Computed values

| Formula | Space group | System | Method | Cell volume per atom [A^3/atom] |
|---|---|---|---|---|
| Cd3TeS2 | Cmc21 | +2.4% uniaxial strain along [100] | PET-OMAD-S (machine-learned potential) | 27.7 |
| TiHfMoSi6 | P2 | - | PET-MAD-S 1.6 (machine-learned potential) | 14.3 |